Calculated properties

trigonal Fe3Ni5Pt2 [P3m1] was studied in DFT (PBEsol), where its heat of formation equals 0.04 eV per atom. Within r2SCAN meta-GGA, orthorhombic ordered Al0.625Ga0.375As [Pmm2] is found to have a heat of formation of -0.56 eV per atom. rhombohedral NbZn4 [R-3m] was studied in RPA@r²SCAN, where its heat of formation equals 0.07 eV per atom. rhombohedral Ag3AuS2 [R32] was studied in MACE-MPA-0 (machine-learned potential), where its heat of formation equals -0.08 eV per atom. orthorhombic Cd3Mg2SSe4 [Imm2] was studied in DFT (PBEsol), where its heat of formation equals -0.83 eV per atom. Li2InBiCl6 [R-3] was studied in DFT-LDA (remark: doubtful: it includes the strain energy of another functional's geometry), where its heat of formation equals -1.42 eV per atom. Within PET-OMat-S (machine-learned potential), trigonal Co8TaTiW2 [P3m1] is found to have a heat of formation of -0.11 eV per atom. tetragonal CrCu2Se4Sn [I-42m] was studied in DFT (PBEsol), where its heat of formation equals -0.20 eV per atom. Within r2SCAN meta-GGA, MnFe4Ni3 [Pmm2] (remark: doubtful: it includes the strain energy of another functional's geometry) is found to have a heat of formation of 0.10 eV per atom. Within r2SCAN meta-GGA, monoclinic BaGe2O5 [C2/m] is found to have a heat of formation of -2.18 eV per atom. tetragonal AlAu6Pd [P4/mmm] was studied in DFT (PBEsol), where its heat of formation equals -0.17 eV per atom. cubic Au3Sn [Fm-3m] was studied in HSE06 hybrid DFT, where its heat of formation equals -0.01 eV per atom.